First-principles data

Within SevenNet-l3i5 (machine-learned potential), Cu2YGaS4 (space group I-4, No. 82) is found to have a lowest Γ-point phonon frequency excluding acoustic modes (imaginary reported as negative) of 50.55 1/cm.

Within r²SCAN+rVV10, InTe (space group R3m) is found to have a lowest Γ-point phonon frequency excluding acoustic modes (imaginary reported as negative) of 34.43 1/cm.

3C-SiC (uniaxial strain ∥ [001]: -1.5%, transverse dimensions constant) was studied in DFT-PBE, where its lowest Γ-point phonon frequency excluding acoustic modes (imaginary reported as negative) equals 786.2 1/cm.

Ba3ZrHf2O9 (space group P4/mmm, No. 123) (biaxial ε_∥ = +0.5%, (001) plane) was studied in DFT-PBEsol, where its lowest Γ-point phonon frequency excluding acoustic modes (imaginary reported as negative) equals 64.74 1/cm, its relative permittivity ε_r (electronic contribution, averaged over directions) equals 4.793, its isotropically averaged refractive index n(λ → ∞) equals 2.189 and its extraordinary minus ordinary refractive index equals 0.001.

Fe3Pd2 (space group I4/mmm) was studied in PET-OMat-S (machine-learned potential), where its lowest Γ-point phonon frequency excluding acoustic modes (imaginary reported as negative) equals 98.65 1/cm.

GaBAsSb (space group R3m, No. 160) was studied in DFT-PBE, where its lowest Γ-point phonon frequency excluding acoustic modes (imaginary reported as negative) equals 71.72 1/cm.

CdZnO2 (space group P3m1, No. 156) was studied in SevenNet-l3i5 (machine-learned potential), where its lowest Γ-point phonon frequency excluding acoustic modes (imaginary reported as negative) equals 38.22 1/cm.

Within DFT-PBE, InAlAsSb (space group P3m1, No. 156) is found to have a lowest Γ-point phonon frequency excluding acoustic modes (imaginary reported as negative) of 41.05 1/cm.

Within PET-MAD-S 1.6 (machine-learned potential), LuZrNbAl (space group Pmm2, No. 25) is found to have a lowest Γ-point phonon frequency excluding acoustic modes (imaginary reported as negative) of 61.10 1/cm.

BaSrF2I2 (space group R-3m, No. 166) was studied in PET-MAD-S 1.6 (machine-learned potential), where its lowest Γ-point phonon frequency excluding acoustic modes (imaginary reported as negative) equals 11.34 1/cm.

KScZr2O6 (space group Amm2) was studied in MACE-MPA-0+D3(BJ) (machine-learned potential), where its lowest Γ-point phonon frequency excluding acoustic modes (imaginary reported as negative) equals 59.73 1/cm.

Ga2AlPAs2 (space group Cm) was studied in PET-OMAD-S (machine-learned potential), where its lowest Γ-point phonon frequency excluding acoustic modes (imaginary reported as negative) equals 76.24 1/cm.

Within EAM (force field), Ni2PtPd (space group I4/mmm) is found to have a lowest Γ-point phonon frequency excluding acoustic modes (imaginary reported as negative) of 113.0 1/cm.

Within PET-OMat-S (machine-learned potential), NbTaC2 (space group P4/mmm) (on the lattice of VTaC2) is found to have a lowest Γ-point phonon frequency excluding acoustic modes (imaginary reported as negative) of 179.0 1/cm.

Within MACE-MPA-0 (machine-learned potential), anatase (TiO2) is found to have a lowest Γ-point phonon frequency excluding acoustic modes (imaginary reported as negative) of 96.73 1/cm.

hexagonal close-packed Mg (biaxial ε_∥ = +1%, (0001) plane) was studied in EAM (force field), where its lowest Γ-point phonon frequency excluding acoustic modes (imaginary reported as negative) equals 144.5 1/cm.

Within PET-MAD-S 1.6 (machine-learned potential), rock-salt InSb (space group Fm-3m) (+1% uniaxial strain along [111]) is found to have a lowest Γ-point phonon frequency excluding acoustic modes (imaginary reported as negative) of 96.30 1/cm.

Within PET-OMat-S (machine-learned potential), RbAu3PI (space group P3m1, No. 156) is found to have a lowest Γ-point phonon frequency excluding acoustic modes (imaginary reported as negative) of 28.39 1/cm.

Within PBE+D3, B1 AlN (uniaxially strained by -1% along [111]) is found to have a lowest Γ-point phonon frequency excluding acoustic modes (imaginary reported as negative) of 473.2 1/cm.

CdZnTe2 (space group P-4m2, No. 115) was studied in DFT-PBEsol, where its lowest Γ-point phonon frequency excluding acoustic modes (imaginary reported as negative) equals 44.64 1/cm.

Within MACE-MPA-0 (machine-learned potential), ZnSnPSb (space group Pmm2, No. 25) is found to have a lowest Γ-point phonon frequency excluding acoustic modes (imaginary reported as negative) of 58.03 1/cm.

Within DFT-PBEsol, dhcp Al (at 6 gigapascals) is found to have a lowest Γ-point phonon frequency excluding acoustic modes (imaginary reported as negative) of 100.3 1/cm.

elpasolite Cs2NaYF6 (space group Fm-3m) was studied in PET-MAD-S 1.6 (machine-learned potential), where its lowest Γ-point phonon frequency excluding acoustic modes (imaginary reported as negative) equals 79.39 1/cm.

Zr2Ni2GeSi (space group Pmn2_1, No. 31) was studied in MACE-MPA-0 (machine-learned potential), where its lowest Γ-point phonon frequency excluding acoustic modes (imaginary reported as negative) equals 87.16 1/cm.

Within DFT-PBE, Cs4SnS4 (space group P-43m, No. 215) is found to have a lowest Γ-point phonon frequency excluding acoustic modes (imaginary reported as negative) of 26.41 1/cm.

Within DFT-PBEsol, In3GaP4 (space group P-43m, No. 215) (uniaxially strained by -3.6% along [110]) is found to have a lowest Γ-point phonon frequency excluding acoustic modes (imaginary reported as negative) of 61.74 1/cm.

tetragonal WO3 (space group P4/nmm, No. 129) was studied in PET-MAD-S 1.6 (machine-learned potential), where its lowest Γ-point phonon frequency excluding acoustic modes (imaginary reported as negative) equals -120.5 1/cm.

Within rev-vdW-DF2, WMoS4 (space group P-6m2, No. 187) (uniaxial strain ∥ [0001]: +1.5%, transverse dimensions constant) is found to have a lowest Γ-point phonon frequency excluding acoustic modes (imaginary reported as negative) of 25.60 1/cm.

Within PET-MAD-S 1.6 (machine-learned potential), InGa2Al2P5 (space group R3m) is found to have a lowest Γ-point phonon frequency excluding acoustic modes (imaginary reported as negative) of 49.91 1/cm.

Within MACE-MPA-0 (machine-learned potential), Ge2InTaO6 (space group P4/mmm, No. 123) is found to have a lowest Γ-point phonon frequency excluding acoustic modes (imaginary reported as negative) of -292.4 1/cm.

Within PET-MAD-S 1.6 (machine-learned potential), a 2D sheet of GaSbSe2Te is found to have a lowest Γ-point phonon frequency excluding acoustic modes (imaginary reported as negative) of -30.31 1/cm.

NbS2 (space group R-3m, No. 166) was studied in PBE+D3(BJ), where its lowest Γ-point phonon frequency excluding acoustic modes (imaginary reported as negative) equals 227.0 1/cm.